the gas-phase reaction Mo(EtCp)(CO)2(NO) → Mo(CO)2(NO) + EtCp; PBE0-D3(BJ); shortest Mo-C bond length to the leaving ligand in the reactant 2.351 Å; maximum Mo-C distance to the leaving ligand in the reactant 2.375 Å; Σ(Wiberg-Mayer bond orders) to the leaving ligand 1.09; total Bader charge of the departing ligand in the reactant complex -0.36 e; electronic dissociation energy to frozen fragments 552 kJ/mol
the gas-phase reaction Mo(cod)(CO)4 → Mo(CO)4 + cod, cod: 1,5-cyclooctadiene; PBE0-D3(BJ); shortest Mo-C bond length to the leaving ligand in the reactant 2.426 Å; maximum Mo-C distance to the leaving ligand in the reactant 2.438 Å; Σ(Wiberg-Mayer bond orders) to the leaving ligand 1.05; total Bader charge of the departing ligand in the reactant complex -0.12 e; electronic dissociation energy to frozen fragments 306 kJ/mol
the gas-phase reaction MoCpMe(CO)3 → MoMe(CO)3 + Cp; PBE0-D3(BJ); shortest Mo-C bond length to the leaving ligand in the reactant 2.318 Å; maximum Mo-C distance to the leaving ligand in the reactant 2.376 Å; Σ(Wiberg-Mayer bond orders) to the leaving ligand 1.21; total Bader charge of the departing ligand in the reactant complex -0.32 e; electronic dissociation energy to frozen fragments 550 kJ/mol
gas-phase reaction MoCpH(CO)3 → MoH(CO)3 + Cp; PBE0-D3(BJ); shortest Mo-C bond length to the leaving ligand in the reactant 2.329 Å; maximum Mo-C distance to the leaving ligand in the reactant 2.377 Å; Σ(Wiberg-Mayer bond orders) to the leaving ligand 1.15; total Bader charge of the departing ligand in the reactant complex -0.33 e; electronic dissociation energy to frozen fragments 571 kJ/mol
gas-phase reaction MoCpEt(CO)3 → MoEt(CO)3 + Cp; PBE0-D3(BJ); shortest Mo-C bond length to the leaving ligand in the reactant 2.323 Å; maximum Mo-C distance to the leaving ligand in the reactant 2.377 Å; Σ(Wiberg-Mayer bond orders) to the leaving ligand 1.19; total Bader charge of the departing ligand in the reactant complex -0.33 e; electronic dissociation energy to frozen fragments 555 kJ/mol
the gas-phase reaction Mo(PhEt)(CO)3 → Mo(CO)3 + PhEt, PhEt: ethylbenzene; PBE0-D3(BJ); shortest Mo-C bond length to the leaving ligand in the reactant 2.324 Å; maximum Mo-C distance to the leaving ligand in the reactant 2.358 Å; Σ(Wiberg-Mayer bond orders) to the leaving ligand 1.43; total Bader charge of the departing ligand in the reactant complex -0.18 e; electronic dissociation energy to frozen fragments 293 kJ/mol